Q: What does HSE06+D3 give for Se2O (space group C2)?
A: The lowest optical phonon at the zone centre (negative if imaginary) is 109.0 cm⁻¹.

Task: estimate the MACE-MPA-0 (machine-learned potential) result for ordered Sr2Zn0.5Mg0.5 (space group P4/mmm).
Answer: lowest optical phonon at the zone centre (negative if imaginary) 41.22 cm⁻¹